First-principles data

Crystal; Case; Theory; Mean Bader charge of V [e]; Mean Bader charge of Zr [e]; Mean Bader charge of O [e]
ZrO2 in the monoclinic P21/c structure, cation sublattice 12.5% occupied by V and 3.12% vacant to compensate the dopant charge; cell and ions relaxed to zero stress, single Zr27V4O64 SQS cell; r2SCAN+rVV10; 2.33; 2.68; -1.28